DFT results

Compound & Space group & Case & Theory & Remark & Result & experiment \\
\hline
orthorhombic ordered W0.5Mo0.5Te2 & #51 & free-standing 2D crystal, 2 layers & rev-vdW-DF2 & - & ionization energy 4.97 eV & - \\
(010)-oriented orthorhombic ordered Si0.5Ge0.5 surface & #44 & 12.9 Å film, hydrogen-capped & HSE06 hybrid DFT & - & calculated band gap 1.11 eV & Si0.5Ge0.5 (alloy, amorphous): optical gap 1.45 eV (film, hydrogenated a-Si,Ge:H, about 50 at.% Ge, glow discharge, Tauc plot) \\
(110)-oriented orthorhombic ZrGeTe4 surface & #36 & 11.5 Å film & DFT (PBEsol) & - & surface energy 0.64 J/m² & - \\
K2PdBr4 & P4/mmm & - & HSEsol & - & calculated gap between filled and empty levels 2.573 eV & - \\
(11-20)-oriented rhombohedral Fe2Ni2AsP surface & #166 & 7.4 Å film & DFT (PBEsol) & - & density of states within about 0.2 eV of the Fermi level 0.670 states/eV per atom; spin polarisation near the Fermi level -36.22 %; largest spin moment on one atom 2.290 μB & - \\
(100)-oriented orthorhombic MnRuP2 surface & #31 & 4.4 Å film & DFT (PBEsol) & doubtful & work function 4.80 eV & - \\
(110)-oriented cubic boron phosphide surface & - & 8.0 Å film & r2SCAN+D4 & - & surface energy 2.33 J/m² & - \\
orthorhombic InAlO3 & #74 & substitutional N impurity at the O site (3-fold site), 16.7% N & DFT-LDA & - & calculated widest gap near the Fermi level 0.333 eV; calculated gap between filled and empty levels 0.333 eV & - \\